Computed values

[PBE+D3(BJ)] SSeZr (#12), uniaxially strained by +1.5% along [010], zero transverse strain: lowest zone-center optical phonon frequency (negative if imaginary) = 64.96 1/cm
[LDA] F10HfPb3 (#47): calculated minimum direct band gap = 3.270 eV
[PBEsol] O8Si3Ti (#160), uniaxial [1-100] strain of -3%: ⟨ε⊥⟩ = 1.039 %
[HSE06@PBE] GeO6Si2 (#21), ε_biax = +1% in the (001) plane: calculated minimum direct band gap = 6.775 eV
[SevenNet-0+D3(BJ) (machine-learned potential)] ordered In1.5Ga0.5O3 (#155): energy relative to the ordered R3 structure = 17.50 meV atom⁻¹
[mBJ] CdZn2S3 (P3m1), +1.6% biaxial strain in the (0001) plane, other dimensions held: calculated band gap = 3.00 eV
[optB88-vdW] ordered MoSe0.5Te1.5 (#156), uniaxial [0001] strain of -2%: calculated minimum direct band gap = 0.775 eV
[PBEsol] ordered Sc0.5In0.25Ga0.25N (#11), ε_biax = -1.6% in the (001) plane: energy difference ΔE with respect to the unstrained lattice = 8.324 meV atom⁻¹, mean biaxial stress (tension positive) = -7.693 GPa